Simulation summary

formula, space group, case, method, remark, result
zincblende GaAs, -, "H_i-B_Ga associate, charge 0, spin 1/2, about C3v symmetry, nucleus: B with 1 H at 1.23 Å and 3 As at 2.12 Å, part of the defect, 3.25 Å from the atom with the most spin", r²SCAN on HSE06 geometries, -, quadrupole coupling eQVzz/h of ¹¹B -1.36 MHz; net spin on the atom (in its Voronoi cell) 0.119 electrons
•Si≡C3 defect near the SiO2/4H-SiC(1-100) interface, -, "0.2 Å into the 4H-SiC from interface 1, total charge 0, reaction: Si• + H2O → Si-OH + H", HISS + transition-state theory with a kT/h prefactor, one path at one site in one model; the products have a lower arrangement; not checked against measurements, log10 of the zero-point-corrected reverse rate per second (at 125 °C) 2.0; log10 of the zero-point-corrected reverse rate per second (at 400 °C) 6.7
"a-SiCN:H (21 at.% H, Si46N32C26H28)", -, "reaction Si-H + H2 → Si-H + H2 of one molecule with one Si-H bond, Si–H site (1.46 Å, chosen for a low product energy): attacked Si bonded to 1 H, 2 N, 1 C, leaving H to 1 Si", transition-state theory on r²SCAN+rVV10, not checked against measurements; the glass is a bond-switching model; other bonds change too; this glass's gap and easiest reactions may be those of defects; no tunnelling or back reaction, "log10 of the rate constant in s⁻¹ (once the molecule is beside the bond, 400 °C) -9.4; log10 of the rate per bond in s⁻¹ (in equilibrium with the gas at 1 bar, 400 °C) -11.3; log10 of the rate constant in s⁻¹ (once the molecule is beside the bond, 900 °C) -1.7; log10 of the rate per bond in s⁻¹ (in equilibrium with the gas at 1 bar, 900 °C) -3.7"
wurtzite Al0.67Sc0.33N(0001) capacitor with short-circuited Mo(110) electrodes, -, "8 cation planes thick, ordered alloy with zigzag chains of the rarer cation, bcc Mo strained to fit the film, single domain, with 1/3 F added for each outermost cation at its top interface, polarized away from the top interface", TASK on r²SCAN+rVV10 geometries, not checked against measurements; an interface reacted, out-of-plane electric field in the film (negative if it opposes the polarization) 1.8 MV/cm
bare m-ZrO2(001) surface, -, "ordered monolayer of C6H6O (R-OH → RO* + H*, R = phenyl, H* on a surface anion), 2.48 molecules/nm², 2 per cell", optB88-vdW on rev-vdW-DF2 geometries, not checked against measurements; the surface may rebuild to a lower form, "reaction energy per molecule (from the uncoated surface and the gas, negative if favourable) -2.28 eV"
InN(0001) with adsorbed H, -, "reaction CH3(g) + H* → CH4(g) (abstraction by a radical) at a surface In atom, H on 3 of every 4 surface atoms, 1.30 nm² slab cell", rev-vdW-DF2//r²SCAN+rVV10, r2SCAN+rVV10 missed its lab check on barriers; its electronic state is in doubt; no saddle was found, "overall barrier (largest rise from any state to a later one, desorption included) 0.22 eV"
"GaN(10-10) with one OH on each top Ga and one H on each top N, after 4.1 OH per nm² are replaced by Br", -, "removal of one surface atom as GaBr3(g), periodic surface cell, 0.99 nm² in area", rev-vdW-DF2//r²SCAN+rVV10, not checked against measurements; an upper bound, "removal energy (at the easiest site found, with any ligands taken from the surface) 5.95 eV"
Ge, Fd-3m, "Mn_Ge at a Lomer edge dislocation, Burgers vector 1/2⟨110⟩, line along ⟨110⟩, glide plane (001), core structure: 5/7 ring, one defect per 16.1 Å of line", dielectric-dependent r²SCAN hybrid on r²SCAN geometries, the same calculation in r2SCAN missed its lab check in Si; an electronic state is unsure; the crystal between the cell's cores is strongly sheared, "binding energy to the dislocation (positive if they attract, Fermi level 12% of the way up the gap, charge -2 at the core and 0 in the bulk) 1.11 eV"
HfZrO4, Pc, "Ta on Hf's site, polar orthorhombic phase, Hf and Zr in alternate (001) planes, charge 0, spin 1/2, about C1 symmetry", PBEsol on HSE06 geometries, -, net spin on all the Hf atoms 0.03 electrons; net spin on all the O atoms 0.26 electrons; net spin on all the Ta atoms 0.55 electrons; net spin on all the Zr atoms 0.17 electrons
β-Si3N4(0001) with 6.0 NH2 and 6.0 NH per nm², -, "band of the Si-N stretch of NH2 bonded to Hf and Si (one mode per cell) at the reacting site before the step N-Hf(NH2)(NEtMe)2* + NH3 → N-Hf(NH2)2(NEtMe)* + HNEtMe (earlier: Hf(NEtMe)4 binds at N-H and loses NEtMe as HNEtMe, then NH3 replaces the grafted group's NEtMe with NH2, releasing HNEtMe), 1.5 nm² cell", rev-vdW-DF2, not checked against measurements, "infrared intensity (per cell, field normal to the surface) 28 km/mol"
amorphous InGaZnO4 with 6.9 OH/nm², -, "band of the rock of SiH2 bonded to two O (mixed with the skeletal bend at SiH2 bonded to two O; one mode per cell) at the reacting site after the step O-SiH3* + H2O → O-SiH2(OH)* + H2 (earlier: SiH3(NiPr2) binds at O-H and loses NiPr2 as HNiPr2), computational cell 1.2 nm² in area", rev-vdW-DF2, "not checked against measurements; one small patch, and a learned potential made the glass; the product may have lower forms", "infrared intensity (per cell, field normal to the surface) 38 km/mol"
corundum (Al2O3), -, "La_Al-Cl_O associate, lowest-energy structure taken separately for each charge", HSE06, not checked against measurements, "relaxation volume (charge +1, Fermi level at the valence band top) 28.6 Å³; relaxation volume (charge +1, Fermi level at the conduction band bottom) 36.8 Å³; slope of the formation energy with tensile biaxial strain in the (001) plane (charge +1, Fermi level at the valence band top) -782 meV/%; slope of the formation energy with tensile strain under uniaxial stress along [100] (charge +1, Fermi level at the valence band top, minimum over orientations) -289 meV/%; slope of the formation energy with tensile strain under uniaxial stress along [100] (charge +1, Fermi level at the valence band top, maximum over orientations) -258 meV/%"